DFT results

| Compound | Space group | Case | Theory | Remark | Result |
|---|---|---|---|---|---|
| MgPbSSe | P-6m2 | - | PBEsol | - | c13 40.62 GPa; c33 134.9 GPa; c44 26.69 GPa; Poisson's ratio νH in the Hill approximation 0.313; longitudinal sound velocity vl (polycrystalline) 3.939 km s⁻¹; polycrystalline transverse sound velocity 2.055 km s⁻¹ |
| Tl5Cl3Br2(010) slab | C2/m, No. 12 | 8.8 Å thick film | r2SCAN | - | surface energy γ 0.15 J/m^2 |
| lithium hexafluorotitanate | P4_2/mnm, No. 136 | O replacing F (site 1 of 2), O doping level: 8.33% | SCAN+rVV10 | - | theoretical highest occupied to lowest unoccupied eigenvalue gap 1.717 eV |
| AgAl6(101) slab | I4/mmm, No. 139 | 8.6 Å thick film | r2SCAN | - | average distance from each atom to its closest neighbor 2.719 Å; extent of the slab's atomic coordinates along the surface normal 7.797 Å; shortest interatomic distance 2.700 Å |
| BeMg3S4 | I-42m, No. 121 | - | evGW0@PBEsol | - | theoretical band-gap energy 5.08 eV |
| Pt2ZnGe2(10-10) slab | P-3m1, No. 164 | 11.2 Å thick film | r²SCAN+SOC | doubtful | density of electronic states g(E) within roughly 0.2 eV on either side of the Fermi level 0.349 states/eV per atom |
| TaWIr3Co3 | Amm2 | - | r2SCAN | - | density of electronic states g(E) within roughly 0.4 eV on either side of the Fermi level 0.523 states/eV per atom; spin polarization P close to the Fermi level -22.91 %; max. atomic spin moment ms 1.306 μ_B |
| Co5Ni2Al5 | C2, No. 5 | neutral Co-on-Al antisite defect (next to 8 Al, 2 Co and 2 Ni), 36-atom cell, μi = μi(pure element) | HSE06 | doubtful: it includes the strain energy of another functional's geometry | formation energy -1.02 eV |
| BaCa3Pd(100) slab | I4mm, No. 107 | 11.4 Å thick film | PBEsol | - | theoretical band-gap energy 0.00 eV |
| La2PbTiO6 | R3, No. 146 | Cu replacing Pb, 1 out of 4 | PBEsol | - | ΔE_sub 1.19 eV |
| cubic dimagnesium silicide(111) slab | - | 3.7 Å thick film | LDA | doubtful: it includes the strain energy of another functional's geometry | surface energy γ 0.74 J/m^2 |
| Ti3Sn | Pm-3m, No. 221 | Cd replacing Sn, 1 out of 8 | r2SCAN | - | density of electronic states g(E) within roughly 0.4 eV on either side of the Fermi level 1.331 states/eV per atom |